First-principles data

## WPt6Ag (P4/mmm)
DFT (r2SCAN) results
mean W Bader volume: 12.3 Å3
mean Pt Bader volume: 16.2 Å3
mean Ag Bader volume: 13.9 Å3